Calculated properties

When the reaction Ge-H* + GeH4 → Ge-GeH3* + H2 on Si0.5Ge0.5(100)-(2×1), with one H on each dimer atom (1.22 nm² cell, gas at 10 Pa) is calculated with transition-state theory on optB88-vdW//r²SCAN+rVV10 (remark: not checked against measurements; one random arrangement of the alloy), the log10(k_des/s⁻¹) of the gaseous product at 250 °C is 10.9.